Calculated properties

crystal; space group; theory; cell volume per atom [Å3/atom]
Ga2Al2Te5Se; Cm; r²SCAN+D3(BJ); 28